Computed values

compound, space group, method, remark, result
Ca4BiTe2I, I4/mmm, r2SCAN+rVV10, -, nearest neighbours (Ca–Bi) 3.06 Å; nearest neighbours (Ca–I) 3.19 Å; nearest neighbours (Ca–Te) 3.20 Å
Ba3Au2Zn, Pnma, r²SCAN, -, energy of formation -0.6 eV per atom
MgAlNpO6, P-31c, HSE06, -, computed band gap 2.6 eV
CaSmCuO3Cl, P4/nmm, r²SCAN, 4f levels left out; 4f moments left out, gap slope with pressure 0.1 meV/GPa; computed gap slope with log volume 0.00 eV; computed least direct gap slope with log volume -0.22 eV; log moment slope with log volume 0.12; hydrostatic bulk modulus 65.7 GPa
SrCa3Mg4, P4/mmm, r²SCAN, -, energy of formation -0.1 eV per atom
KCeBr3, C2/m, r2SCAN+U, -, volume 36 Å³ per atom
C14H13BrO3, P-1, r2SCAN+rVV10, -, hole mass (at 10° from [1−1−1]) 6.8 m_e; hole mass (at 24° from [110]) 14 m_e; hole mass (at 3° from [1−11]) 25 m_e
Cs3HgBr5, Pnma, r2SCAN+rVV10, -, "electrons per atom (filled shells, Cs 5p) 6.0; band centre from the valence band top (filled shells, Cs 5p) -6.72 eV; electrons per atom (filled shells, Hg 5d) 10; band centre from the valence band top (filled shells, Hg 5d) -5.67 eV; electrons per atom (filled shells, Br 4p) 5.7; band centre from the valence band top (filled shells, Br 4p) -1.04 eV"
Hf3RhO, Cmcm, r²SCAN, -, mean interband ε2 from 800 to 2500 nm 34
La2Ir3Pd2B4, Fmmm, r²SCAN, -, absorption of a small sphere in water (400 to 700 nm) 15 μm²/μm³; absorption of a small sphere in water (700 to 1350 nm) 6.2 μm²/μm³
Mn3PaSe6, R3, r²SCAN, -, computed band gap with spin-orbit coupling 0.00 eV
Y12MgCo5, Immm, r²SCAN, -, field gradient Vzz (Mg) 0.20 ×10²¹ V/m²; field gradient's asymmetry (Mg) 0.77; quadrupole coupling size (Mg) 0.978 MHz; highest NQR line (Mg) 0.268 MHz
C26H18Cl2N2Pd, P-1, r2SCAN+rVV10, -, mean electron mass 2.80 electron masses
DyHfF7, P21, r2SCAN shifted to the HSE06 gap, 4f levels left out, onset of direct absorption at 1 per μm 9.52 eV; computed onset above band gap 0.32 eV; onset of direct absorption at 10 per μm 9.65 eV; direct absorption at 589 nm 0.00 per μm; efficiency of an ideal solar cell 0.5 μm thick by direct absorption 0.0 %
Sr3Cu3(PO4)4, P21/c, r2SCAN+U, -, mean Bader basin volume (Sr) 17.3 Å³; mean Bader basin volume (Cu) 10.0 Å³; mean Bader basin volume (P) 2.8 Å³; mean Bader basin volume (O) 15.5 Å³
La4SeS5, Immm, r2SCAN+rVV10, -, mean Bader basin volume (La) 21.8 Å³; mean Bader basin volume (Se) 33.6 Å³; mean Bader basin volume (S) 33.3 Å³